DFT results

crystal, functional, result
"a-Ti0.50(Si,Ge)0.50/Si0.5Ge0.5 junction (sample 10) with one Ge atom of the amorphous film (site 11, next to 6 Ti and 2 Si) replaced by P", HSE06 + spin-orbit coupling, segregation energy from the bulk -1.59 eV; shift of the electron barrier -0.013 eV
oxygen on Cu(111) at +9% strain, RPA (VASP), O adsorption energy at 1/4 ML -1.82 eV; O adsorption energy from 1/4 to 1/2 ML -0.83 eV